First-principles data

crystal & system & functional & remark & mean Bader charge per atom for 2 Ge atoms lying 3.9 Å from the defect center [e] & mean Bader charge per atom for 2 Ge atoms lying 4.0 Å from the defect center [e] & q_Bader(Ge) for one atom 4.3 Å from the defect center [e] & q_Bader(Ge) for one atom 4.4 Å from the defect center [e] & q_Bader(Ge) for one atom 5.3 Å from the defect center [e] \\
\hline
diamond-cubic germanium & vacancy–H complex (Va_Ge–H_i), using measured cell parameters, net charge -1 & r2SCAN & the ground state's spin is unsure & -0.01 & -0.03 & -0.03 & -0.03 & -0.02 \\